Compound	Space group	Case	Method	Result
Mg8CuAu2	Immm	197Au Mössbauer spectrum	DFT-r2SCAN	quadrupolar splitting for Au -0.30 mm/s; electric field gradient V_zz at Au -2.82 ×10²¹ V/m²; asymmetry parameter of the electric field gradient at Au 0.15
AuSr2	Pnnm, #58	197Au Mössbauer parameters	DFT-r2SCAN	quadrupolar splitting for Au -0.38 mm/s; electric field gradient V_zz at Au -3.58 ×10²¹ V/m²; asymmetry parameter of the electric field gradient at Au 0.06
GaIr2Mn4Si	P-4m2, #115	193Ir Mössbauer parameters	DFT-r2SCAN	quadrupolar splitting for Ir 1.00 mm/s; electric field gradient V_zz at Ir 6.10 ×10²¹ V/m²; asymmetry parameter of the electric field gradient at Ir 0.61
Li2Mg6Au	P-3m1	197Au Mössbauer spectrum	DFT-r2SCAN	quadrupolar splitting for Au 0.31 mm/s; electric field gradient V_zz at Au 2.91 ×10²¹ V/m²; asymmetry parameter of the electric field gradient at Au 0.00
Au2K6ICl3	C2/m, #12	197Au Mössbauer parameters	r2SCAN+rVV10	quadrupolar splitting for Au 0.44 mm/s; electric field gradient V_zz at Au 4.14 ×10²¹ V/m²; asymmetry parameter of the electric field gradient at Au 0.23
Ga4IrSc5	P4/mmm, #123	193Ir Mössbauer parameters	DFT-r2SCAN	quadrupolar splitting for Ir -1.02 mm/s; electric field gradient V_zz at Ir -6.59 ×10²¹ V/m²; asymmetry parameter of the electric field gradient at Ir 0.00
IrYGe2	Immm, #71	193Ir Mössbauer parameters	DFT-r2SCAN	quadrupolar splitting for Ir -2.59 mm/s; electric field gradient V_zz at Ir -15.4 ×10²¹ V/m²; asymmetry parameter of the electric field gradient at Ir 0.75
Ir3MnLa2	R-3m, #166	193Ir Mössbauer parameters	DFT-r2SCAN	quadrupolar splitting for Ir 4.55 mm/s